DFT-r2SCAN run on HoWB₄ [Pbam, No. 55] finished: average Bader volume of Ho = 13.4 Å3, average Bader volume of W = 13.6 Å3, average Bader volume of B = 9.0 Å3
DFT-r2SCAN run on RhPtZn [Pm, No. 6] finished: volume-normalised absorption cross-section of a small spherical particle in water over 400–700 nm = 16 μm²/μm³, volume-normalised absorption cross-section of a small spherical particle in water over 700–1350 nm = 3.2 μm²/μm³
DFT-r2SCAN run on Nb₂Ru₅SiB₂ [P4/mbm, No. 127] finished: reflection dip wavelength λ_dip = 420 nm, reflectivity at the dip = 51 %
DFT-r2SCAN run on LaY₂Au₂Zn₂Si₄ [Immm, No. 71] finished: reflectance at 450 nm = 48 %, reflectance at 550 nm = 48 %, reflectance at 633 nm = 48 %, reflectance at 650 nm = 48 %
DFT-r2SCAN run on La₂Mg₄IrCu [Amm2, No. 38] finished: average QTAIM charge of La = 1.12 e, average QTAIM charge of Mg = 0.98 e, average QTAIM charge of Ir = -3.60 e, average QTAIM charge of Cu = -2.57 e
DFT-r2SCAN run on Y₆Ru₅Zn [Cmmm, No. 65] finished: Y 4d PDOS at EF (states/eV/Y atom) = 0.40, Ru 4d PDOS at EF (states/eV/Ru atom) = 0.41, Zn 3d PDOS at EF (states/eV/Zn atom) = 0.013
DFT-r2SCAN run on Mn₆NiGaN₂ [Fm3̄m, No. 225] finished: calculated energy band gap = 0.00 eV
r2SCAN+rVV10 shifted to the HSE06 gap run on Y₂Br₃ [C2/m, No. 12] finished: calculated energy difference ΔE (absorption onset minus band gap) = 0.12 eV, E_onset (direct absorption, α = 10/μm) = 1.36 eV, direct optical absorption coefficient α at λ = 589 nm = 18 per μm, ideal solar cell efficiency η (thickness L = 0.5 μm, direct absorption) = 29.3 %
DFT-r2SCAN run on LaHfTaN₃ [P2₁/m, No. 11] finished: DOS(EF) = 0.28 per eV per atom
DFT-r2SCAN run on Ni₃Tl₂S₂ [R3̄m, No. 166] finished: average QTAIM charge of Ni = 0.24 e, average QTAIM charge of Tl = 0.37 e, average QTAIM charge of S = -0.73 e
r2SCAN+U run on Cs₂CaU₂O₇ [I4/mmm, No. 139] finished: magnitude of the Ca quadrupole coupling constant = 0.094 MHz, max. NQR freq. (Ca) = 0.020 MHz
DFT-r2SCAN run on CeAu₄Cd₂ [I4/mmm, No. 139] finished: average Bader volume of Ce = 20.5 Å3, average Bader volume of Au = 22.5 Å3, average Bader volume of Cd = 16.5 Å3
DFT-r2SCAN run on BaAuAl [P2₁3, No. 198] finished: EFG tensor eigenvalue Vzz for Ba = -3.58 ×10²¹ V/m², EFG asymmetry parameter η at the Ba site = 0.00, magnitude of the Ba quadrupole coupling constant = 20.4 MHz, max. NQR freq. (Ba) = 10.2 MHz, EFG tensor eigenvalue Vzz for Al = 3.50 ×10²¹ V/m², EFG asymmetry parameter η at the Al site = 0.00
DFT-r2SCAN run on NbV5C3 [C2/m] finished: reflectance at 450 nm = 51 %, reflectance at 550 nm = 54 %, reflectance at 633 nm = 53 %, reflectance at 650 nm = 53 %
DFT-r2SCAN run on WFe₁₄Ge [Cmmm, No. 65] finished: formation energy per atom = 0.03 eV per atom
DFT-r2SCAN run on EuCoGe3 [I4mm] finished: magnitude of the Co quadrupole coupling constant = 14.3 MHz, max. NQR freq. (Co) = 3.07 MHz